DFT results

Within DFT-r2SCAN, cubic Y2O3 is found to have a mean on-site interatomic force constant (IFC) for Y of 248 N/m and a mean on-site interatomic force constant (IFC) for O of 164 N/m.